We ran r²SCAN on Mo(Br) Σ3 (112)/[1-10] symmetric tilt grain boundary, bcc Mo host with Br at the boundary (solute swapped for a Mo atom 1.4 Å from the plane of the boundary, one per 0.73 nm² of boundary area) (remark: this method missed its lab check) and found that its segregation energy from a substitutional site in bulk Mo (negative if bound) is -0.56 eV.